Simulation summary

Formula & Symmetry & Functional & Result \\
\hline
CrMnGaC & P-3m1 & r2SCAN & stiffness matrix element C11 295 GPa; stiffness matrix element C12 79.0 GPa; stiffness matrix element C13 86.1 GPa; stiffness matrix element C33 297 GPa; stiffness matrix element C44 121 GPa; stiffness matrix element C14 -3.2 GPa \\
La3ON2 & Immm & r2SCAN & stiffness matrix element C11 226 GPa; stiffness matrix element C12 80.1 GPa; stiffness matrix element C13 93.2 GPa; stiffness matrix element C22 238 GPa; stiffness matrix element C23 78.7 GPa; stiffness matrix element C33 221 GPa \\
La8Mg2Al & C2/m & r2SCAN & stiffness matrix element C11 63.3 GPa; stiffness matrix element C12 16.5 GPa; stiffness matrix element C13 11.9 GPa; stiffness matrix element C22 59.2 GPa; stiffness matrix element C23 22.8 GPa; stiffness matrix element C33 62.6 GPa \\
ScWN3 & P21/m & r2SCAN & stiffness matrix element C44 58.0 GPa; stiffness matrix element C55 29.0 GPa; stiffness matrix element C66 66.4 GPa; stiffness matrix element C15 11.9 GPa; stiffness matrix element C25 36.1 GPa; stiffness matrix element C35 24.8 GPa \\
Cu3V(PO4)4 & Pm & r2SCAN & stiffness matrix element C46 12.1 GPa \\
CrWF6 & R-3 & r2SCAN+U & stiffness matrix element C11 60.1 GPa; stiffness matrix element C12 -0.8 GPa; stiffness matrix element C13 32.3 GPa; stiffness matrix element C33 73.0 GPa; stiffness matrix element C44 53.7 GPa; stiffness matrix element C14 -28.0 GPa \\
InCr5S8 & C2/m & r2SCAN & stiffness matrix element C46 10.0 GPa \\
CoPtSi4 & P4/mmm & r2SCAN & stiffness matrix element C11 268 GPa; stiffness matrix element C12 99.8 GPa; stiffness matrix element C13 158 GPa; stiffness matrix element C33 254 GPa; stiffness matrix element C44 79.4 GPa; stiffness matrix element C66 35.5 GPa \\